First-principles data

At the PBE surface energies in the Wulff construction level, YZn (B2) evaluated at 0.6 on the Zn-richness scale shows a share of {100} facets of 16.2 %.
At the VASP (PBEsol) level, ScAl (B2) evaluated at 0.8 on the Al-richness scale shows a share of {100} facets of 16.3 %, a mean work function of 3.67 eV, a spread of the work function of 372 meV and a mean surface stress of 1.18 N/m.
At the PBE surface energies in the Wulff construction level, Al3Sc (AuCu3 prototype, scandium richness 0.8) shows a share of {100} facets of 41.8 % and a share of the leading facets of 53.0 %.
According to VASP (PBEsol), AuAl2 (C1) evaluated at 0.9 on the Al-richness scale has a share of {100} facets of 2.76 %, a share of the leading facets of 50.1 %, a spread of the work function of 198 meV and a mean surface stress of 0.222 N/m.